Computed values

compound & space group & functional & magnetic moment [μB per atom] \\
\hline
Sn3 Sr1 & R-3m & r²SCAN & 0.0 \\
Cs2Cr3Hf4Si3O24 & C2 & r²SCAN & 0.0 \\
Li2 O3 V1 & Cc & r2SCAN+U & 0.2 \\
Ge1 O8 Te2 & Cc & r2SCAN+rVV10 & 0.0 \\
Ca6LaPt3 & P63mc & r²SCAN & 0.0 \\
In4 S3 & Pnnm & r2SCAN+rVV10 & 0.0 \\
Br1 Li1 & P63/mmc & r²SCAN & 0.0 \\
Cs2 Cu1 Nb1 Te4 & Pca21 & r²SCAN & 0.0 \\